HfWO5 [Pm], +2.4% uniaxial strain along [001], other dimensions held
functional: PET-OMAD-S (machine-learned potential)
strain-induced change in total energy: 4.694 meV/atom
uniaxial normal stress (compression negative): 4.429 GPa

AgCoNiF$_6$ [No. 102]
functional: PBE+U
volume: 12.9 Å3/atom

In2SeS, sheet
functional: HSE06@PBE
remark: doubtful
E$_{vac}$ − E$_{VBM}$: 6.51 eV

Fe$_2$CoNi [No. 44]
functional: r2SCAN+rVV10
volume: 11.2 Å3/atom

SrIn2Al2 [Imm2]
functional: PET-OMat-S (machine-learned potential)
volume: 26.0 Å3/atom

CuInSiO$_4$ [No. 24]
functional: DFT (r2SCAN)
volume: 12.3 Å3/atom

wurtzite SiGe, (10$\bar{1}$0) biaxial strain, ε$_∥$ = +2.4%, ε$_⊥$ = 0
functional: DFT (PBEsol)
lowest zone-centre optic mode frequency (negative when imaginary): 72.14 cm-1

Zn$_5$Se$_4$Te [No. 119], sheared by +1.5% between the [110] and [001] axes
functional: AM05
theoretical minimum direct band gap: 1.178 eV

MgZn3O4 [Amm2], +2% uniaxial strain along [100], other dimensions held
functional: DFT (PBEsol)
nearest-neighbor distance averaged over all atoms: 1.961 Å
shortest Zn nearest-neighbour distance: 1.956 Å
distance from Zn to its farthest first-shell neighbor: 2.034 Å

MoN [P63/mmc], +2% biaxial strain in the (0001) plane
functional: DFT (PBE)
strain component in the direction normal to (0001): -1.038 %

TlNbC$_2$ [No. 186]
functional: MACE-MPA-0+D3(BJ) (machine-learned potential)
volume: 16.0 Å3/atom

As2SeTe2, sheet
functional: HSEsol
theoretical bandgap energy: 1.18 eV

Cd2SbVO6 [Cmc21]
functional: PBE+U
volume: 14.0 Å3/atom

GeSi$_5$ [No. 44], P = 2 GPa
functional: DFT (LDA)
theoretical minimum direct band gap: 0.874 eV

MgHgZnTe$_3$ [No. 8], in the unit cell of CdHgZnTe$_3$
functional: DFT (r2SCAN)
harmonic average of the effective mass of holes over crystal directions: 0.235 mₑ

Tb$_2$MnAl$_{12}$ [No. 125]
functional: DFT (PBE)
E$_f$: -0.19 eV/atom

SnGe$_3$Se$_4$ [No. 6], [100] axis strained by +2%, remaining dimensions unchanged
functional: rev-vdW-DF2
remark: doubtful
harmonic average of the effective mass of holes over crystal directions: 0.422 mₑ

Pt$_3$SSe$_3$Te$_2$ [No. 156], biaxially strained by +1.5% in the (0001) plane
functional: DFT (PBE)
remark: doubtful
density of states within about 0.2 eV of the Fermi energy: 0.292 states/eV per atom

Fe$_2$Co$_2$Ni [No. 107]
functional: DFT (LDA)
magnetic moment: 1.78 μ_B/atom

Cu$_3$Ga [No. 221]
functional: SevenNet-0 (machine-learned potential)
remark: without LO-TO splitting
maximum zone-center phonon frequency (no LO-TO splitting): 200 cm-1

MoRu [No. 123]
functional: PET-OMat-S (machine-learned potential)
volume: 14.8 Å3/atom

ferruccite (NaBF$_4$), biaxially strained by +1% in the (100) plane
functional: RPBE
theoretical minimum direct band gap: 8.028 eV

WMo$_3$S$_3$Te$_5$ [No. 8], sheared by +3.6% between the [010] and [001] axes
functional: rVV10
harmonic average of the effective mass of holes over crystal directions: 1.899 mₑ
strain-induced change in total energy: 5.108 meV/atom
shear stress σ$_s$: 1.925 GPa

Na$_2$TaBiO$_6$ [No. 123], ε_[100] = +2%, uniaxial
functional: MACE-MPA-0 (machine-learned potential)
strain-induced change in total energy: 4.705 meV/atom
uniaxial normal stress (compression negative): 5.332 GPa